Simulation summary

When tetragonal Sc1 Si1 Y1 (No. 129) is calculated with HSEsol, the compression modulus is 85 GPa.
When orthorhombic K1 P1 S3 (No. 71) is calculated with r²SCAN, the ω<sub>max</sub>(Γ) of the simulation cell is 666.7 cm-1.